First-principles data

Crystal  Symmetry  System  Functional  Remark  Result
a-InGaZnO4  -  Zn atom (bonded to 5 O; to 4 O without the defect; 3.16 Å from the defect) at interstitial H (charge -1; as a hydroxyl; nearest metals Ga at 2.2 Å, Ga at 2.5 Å, Ga at 2.7 Å, Zn at 2.8 Å and In at 3.0 Å)  HSE06 on r2SCAN geometries  such values missed their lab check; a learned potential made the glass; metals trap two of the electrons, and in HSE06 such forms are almost never as stable as charge +1; includes a lasting rearrangement of the glass  quadrupole coupling C_Q of ⁶⁷Zn 16.4 MHz
Hf0.5Zr0.5O2 (polar orthorhombic Pca2₁) doped with La on 6.25% of the cation sublattice and charge-balanced by vacancies on 1.56% of O sites  -  (001) film, -3% biaxial strain, Hf15Zr15La2O63 SQS cell, single domain, axis 1 = long axis, axis 3 ∥ P (fluorite reference)  DFT (LDA)  not checked against measurements; functionals disagree widely  piezoelectric constant d33,f of a clamped film (along its normal) -2.00 pm/V
c-Si  -  nickel at an interstitial site next to substitutional boron, μ_tot(q = 0) = 1 μB, μ_tot(q = -1) = 0 μB  HISS + one-dimensional multiphonon theory with HSE06 coupling  from an extrapolated curve; other routes probably dominate; such values missed their lab check badly, and real capture can be far faster  direct multiphonon capture cross-section at 300 K (hole capture at charge -1) 5.3e-22 cm²
beta-Si3N4  P63/m  interstitial Si, net spin 1 μB at charge -3 and 0 μB at charge -4, in a metastable form at charge -3  HISS  an unsure charge correction; such values missed their lab check  emission width at 0 K (hole capture at charge -4) 0.63 eV
an isolated pair of neutral Ga and Ru atoms  -  lowest electronic state found, relative to the separate atoms  scalar-relativistic ωB97M-V  not checked against measurements  interaction energy (1.3 Å apart) 36.06 eV; interaction energy (1.4 Å apart) 22.23 eV; interaction energy (1.5 Å apart) 13.06 eV; interaction energy (1.6 Å apart) 7.014 eV; interaction energy (1.8 Å apart) 0.859 eV; interaction energy (2 Å apart) -1.275 eV
(101) surface of α-cristobalite SiO2 with 4.9 Q³ silanols per nm²  -  reaction O-AlMe(OiPr)* + NH2 → O-Al(OiPr)(CH2)* + NH3 (hydrogen abstraction by a radical; following O-H* + AlMe2(OiPr) → O-AlMe(OiPr)* + CH4; the grafted Al is bonded to one O and one OH of the surface), A_cell = 1.63 nm²  transition-state theory on r2SCAN+rVV10  not checked against measurements; a lower path may exist; depends by tenths of an eV on whether the radical is hydrogen-bonded; depends on whether the radical takes a hydrogen bond  log10 of the rate of crossing the barrier in s⁻¹ (from the gas at 1 Torr, per free site, 100 °C) 1.9; log10 of the rate of crossing the barrier in s⁻¹ (from the gas at 1 Torr, per free site, 200 °C) 2.2; log10 of the rate of crossing the barrier in s⁻¹ (from the gas at 1 Torr, per free site, 300 °C) 2.4; log10 of the rate of crossing the barrier in s⁻¹ (from the gas at 1 Torr, per free site, 400 °C) 2.6
W(110) with 5.3 Cl per nm² on its terrace  -  etch step *WCl3 + *Cl → WCl4(g) (the W is an adatom, and takes Cl from the terrace), 1.13 nm² cell  r2SCAN+rVV10  not checked against measurements; a structure isn't fully relaxed; the open-shell product is less sure  desorption energy of the gaseous product (from its lowest adsorbed form found) 5.22 eV
Sc3P2  Pnma  r2SCAN structure, axes b < a < c  DFT (PBEsol)  -  ballistic conductance per area (across the (111) plane) 0.315 ×10¹⁵ S/m²
Si substituting for Ti at the (011) twin boundary in C54 TiSi2  -  most stable site, one antisite atom per 1.13 nm², with a the shortest axis and c the longest  DFT (r2SCAN)  -  shortest Si-Si distance from the antisite atom 2.44 Å; shortest Si-Ti distance from the antisite atom 2.74 Å; Bader charge of the Si antisite atom -0.10 e; Voronoi volume of the Si antisite atom 16.0 Å³
TiN(100) at zero adsorbate coverage  -  etch step *NH2 + *NH → *N + NH3(g) (NH3 forming from NH2 and a neighbouring NH; once the site has reacted with 3 HCl), 1.16 nm² slab cell  RPBE//r2SCAN+rVV10  not checked against measurements; a higher saddle may lie on the way; its electronic state is in doubt; the initial surface may have a lower form; the saddle covers only a later part of the step; the saddle covers only part of the step  reverse barrier (from the adsorbed products) 1.63 eV
hydroxylated monoclinic HfO2(-111), with 2.3 terminal OH and 2.3 bridging OH per nm²  -  surface Hf atom (bonded to 7 O; 1.8 Å below the adsorbate-free surface's top heavy atom) beside reacted BuPO3H2 (split into C4H10O3P (on Hf) and H (on O)), coverage 0.76 per nm²  r2SCAN+rVV10  other products may be lower  shortest bond length Hf-O 2.05 Å; longest bond length Hf-O 2.29 Å
one Cu atom adsorbed on Ru(0001) containing 25 at.% Cu in the topmost layer  -  -  r2SCAN+rVV10  the slab's magnetism may be an artefact; the added element's arrangement is assumed  distance to the nearest Cu atom (at the easiest hop's saddle) 2.33 Å; height above the clean surface's outermost atom (at the easiest hop's saddle) 1.79 Å; Bader charge (at the easiest hop's saddle) 0.06 e; magnitude of its Hirshfeld spin moment (at the easiest hop's saddle) 0.00 μB
Rh(cyclo[C(CHCH3)CHCHCHCH]) adsorbed on Rh(111) precovered with 3.0 I per nm²  -  slab cell with a surface area of 1.01 nm²  RPBE//rev-vdW-DF2  the same calculation in rev-vdW-DF2 missed its lab check on clean surfaces  formation energy (against Rh(s), CH4(g) and H2(g)) 9.00 eV; change in adsorption energy from the clean surface (positive if weaker) 0.28 eV
amorphous In-Ga-Zn oxide (In:Ga:Zn = 1:2:1)  -  O atom (bonded to 1 In and 2 Ga; 2.76 Å from the defect) at an O vacancy holding one H (charge +1; as H on metal; the missing O was bonded to 1 In, 2 Ga and 1 Zn; nearest metals Zn at 1.9 Å, In at 2.0 Å, Ga at 2.4 Å, Ga at 2.9 Å and Ga at 3.2 Å)  DFT (r2SCAN)  such values missed their lab check; a learned potential made the glass; includes a lasting rearrangement of the glass  quadrupole coupling C_Q of ¹⁷O 5.41 MHz; field-gradient asymmetry η 0.34
ionization equilibrium [GaF2(H2O)4]⁺ ⇌ H⁺ + [GaF2(OH)(H2O)3] in aqueous media  -  -  r2SCAN-D4/SMD//B3LYP-D4 with no outer waters and a literature proton hydration energy  the same calculation in ωB97M-V/SMD missed its lab check; the method's mean absolute error on like measurements is 4.0 log units  pKa at 25 °C 4.7
reaction CH3C(O)O* + O* → CH2C(O)O* + OH* on the Mo(110) surface  -  -  optB88-vdW//rev-vdW-DF2  the same calculation in rev-vdW-DF2 missed its lab check  activation barrier from the separately adsorbed reactants 1.40 eV